Computed values

[DFT (r2SCAN)] Ag₂ZrGa in #63, nonmagnetic calculation: volume per atom = 19 A^3/atom
[DFT (r2SCAN)] TiNi₄P₂ in #136, (201)-oriented surface: workfunction = 4.7 eV
[r2SCAN+rVV10] Bi₂PdHfO₆ in #1: net spin moment = 0.0 μB per atom
[DFT (r2SCAN)] RbRaAs in #62: volume per atom = 42 A^3/atom
[DFT (r2SCAN)] Be₃SiB₂ in #166: volumetric mass density = 2.33 g/cm^3, energy relative to the most stable decomposition products = 72 meV/atom, cohesive energy E_c = 4.73 eV atom⁻¹, N(E_F) = 0.17 per eV per atom
[DFT (r2SCAN)] Li3CaMnN3 in R-3: volumetric mass density = 3.04 g/cm^3, energy relative to the most stable decomposition products = -25 meV/atom, cohesive energy E_c = 3.86 eV atom⁻¹
[r2SCAN+rVV10] GeMo₂O₇ in #15: net spin moment = 0.0 μB per atom
[r2SCAN+U] NiPd2O5 in P-1: E_f = -0.7 eV atom⁻¹
[DFT (r2SCAN)] orthorhombic CaCl2 in Pnnm: net spin moment = 0.0 μB per atom
[DFT (r2SCAN)] MgMnB₄ in #55: net spin moment = 0.0 μB per atom
[DFT (r2SCAN)] TlAgBiF6 in Cmmm: calculated band gap E_g = 1.9 eV
[r2SCAN+rVV10] Ga₂RuO₇ in #1: max. atomic moment = 1.01 Bohr magnetons, magnetization = 0.03 T, abs((N_↑ − N_↓)/(N_↑ + N_↓)) at E_F = 1 %